When Mg14Si5O24 (Pbam) (+2% biaxial strain in the (001) plane) is calculated with r2SCAN, the calculated band gap is 5.46 eV.